Calculated properties

| compound | symmetry | system | functional | remark | result |
|---|---|---|---|---|---|
| Mg14ZnSi | P-6m2 | neutral Mg vacancy (next to 10 Mg and 2 Zn), 32-atom cell | r2SCAN | - | N(E) within ~0.4 eV of EF 0.369 states/eV per atom |
| monoclinic ordered GaP0.6As0.4(100) | C2, #5 | 13.1 Å film | HSE06@PBE | - | ionisation energy 5.15 eV |
| CuMoO4-III | P-1, #2 | Cu-site Sb (SbCu), 1 in 4 | optB88-vdW+U | not the ground state | cell spin magnetic moment 0.000 Bohr magnetons; max. atomic spin moment ms 0.000 Bohr magnetons |
| rhombohedral Au2CaPd3(0001) | R-3m, #166 | 21.0 Å film | SCAN+rVV10 | - | electron work function 3.81 eV |
| rhombohedral ordered Hf0.5Ti0.5N | R-3m, #166 | neutral Ti on the Hf site (TiHf), 28-atom cell | MGGAC | - | N(E) within ~0.4 eV of EF 0.406 states/eV per atom |
| tetragonal Ba4F4Na4SSe3 | I4mm, #107 | - | vdW-DF2 | doubtful | direction-averaged hole mass mh (harmonic mean) 1.052 m_e |
| Sn2ZnO3 | Pmn21 | sheet, 2 layers | rVV10 | - | ionisation energy 5.13 eV |
| hexagonal GaSiTi6 | P-6m2, #187 | - | r2SCAN | - | lattice parameter a 5.658 Å; lattice parameter c 4.558 Å |
| cubic GeMn4S8 | F-43m, #216 | - | HSE06 | - | total magnetic moment per atom 1.22 μB/atom |
| monoclinic GeN8Si4Sn | Pm, #6 | - | GFN1-xTB (tight binding) | - | direction-averaged hole mass mh (harmonic mean) 2.099 m_e; G_VRH 70.40 GPa; Hill Young's modulus EH 180.9 GPa; Γ-point frequency of the computational cell's topmost phonon branch 909.8 cm^-1; E_mix (ref. SnSi2N4 and GeSi2N4, both Pm) -27.49 meV atom⁻¹; polycrystalline Poisson's ratio ν (Hill average) 0.285 |
| trigonal IrLiMnO6 | P312, #149 | - | PBEsol | doubtful | c13 19.52 GPa; c33 60.83 GPa; c44 22.71 GPa; max. atomic spin moment ms 1.967 Bohr magnetons; polycrystalline Poisson's ratio ν (Hill average) 0.264; polycrystalline longitudinal sound velocity 4.395 km/s |
| tetragonal Al3Nb5(101) | I4/mcm, #140 | 9.1 Å film | vdW-DF3-opt2 | doubtful: it includes the strain energy of another functional's geometry | E_surf 2.31 J/m² |
| monoclinic Cl3Gd2 | C2/m, #12 | neutral Gd vacancy (VGd) (5-fold site), 30-atom cell | r2SCAN | - | cell spin magnetic moment 80 Bohr magnetons; max. atomic spin moment ms 7.162 Bohr magnetons |
| CrB-type SiY | Cmcm, #63 | - | HSE06 | - | N(E) within ~0.4 eV of EF 0.418 states/eV per atom |
| orthorhombic As2P2Pd2Sr | Immm, #71 | - | r2SCAN | - | heat of formation -0.58 eV atom⁻¹ |
| cubic AgLaMg2 | F-43m, #216 | La-site K (KLa), 1 in 8 | r2SCAN | - | N(E) within ~0.4 eV of EF 0.615 states/eV per atom |
| orthorhombic BeHgS2(010) | Pmn21, #31 | 22.9 Å film | PBEsol | - | ionisation energy 5.47 eV |
| CuAu-type CuInS2 | - | In-site Cd (CdIn), 1 in 8 | PET-OMAD-S (machine-learned potential) | - | energy of substitution 0.19 eV |
| Hf3Ni2Si4 | C2/m | - | HISS+SOC | - | N(E) within ~0.2 eV of EF 0.225 states/eV per atom |
| defect wurtzite HC2N3 | - | neutral H vacancy (VH), 48-atom cell, from the pure elements | PET-OMat-S (machine-learned potential) | - | formation enthalpy 1.82 eV |
| monoclinic As2Ga7P2Sb3 | Cm, #8 | neutral Sb vacancy (VSb) (site 1 of 3), 42-atom cell | r2SCAN | - | mean outward displacement of first-shell atoms from the defect site -0.412 Å; maximum displacement of a host atom from its unrelaxed position 0.647 Å |
| BaPdZn2 | Cmcm | - | TM | doubtful: it includes the strain energy of another functional's geometry | heat of formation -0.34 eV atom⁻¹ |
| tetragonal Al2MoO6(001) | P42/mnm, #136 | 4.3 Å film | PBEsol+U | doubtful: it includes the strain energy of another functional's geometry | E_surf 1.93 J/m² |
| rhombohedral Ge5HfN8 | R-3m, #166 | - | DD-r²SCANH | - | theoretical largest eigenvalue gap in the neighborhood of the Fermi level 2.431 eV; theoretical occupied-unoccupied gap 2.431 eV |